Computed values

indium monoselenide (InSe), 2D sheet by HSE03 => calculated band gap 2.20 eV
orthorhombic tantalum(V) oxide (Ta2O5) (#59), (010) facet, 13.0 Å film by GGA-PBEsol => calculated band gap 0.91 eV [experimental value: bulk Ta2O5 (phase not stated): band gap = 4.2 eV (300 K)]
trigonal AlIn2As2Sb (#156), Ge substitutional on Sb (GeSb), 1 in 4 by HSEsol => calculated energy gap between occupied and unoccupied states 0.000 eV
rhombohedral InSbSeTe2 (#160) by PBE+D3(BJ) => cell parameter a 4.189 Å, lattice parameter c 28.73 Å, calculated density 6.513 g/cm^3, mean distance to the closest neighbouring atom 2.929 Å, average interlayer spacing 9.578 Å
GeP, sheet by revPBE => electron affinity (EA) 3.92 eV
In4Se3S (P3m1) by PBE+D3(BJ) => cell parameter a 3.987 Å, lattice parameter c 16.41 Å
FeNi, film with its surfaces parallel to the (110) planes, about 9 Å thick ({100} on the underlying cubic axes), with Mn for the outermost Fe by DFT-LDA => vacuum work function 4.28 eV
tetragonal LaSi2NbO8 (#119) by HSEsol => calculated band gap 3.82 eV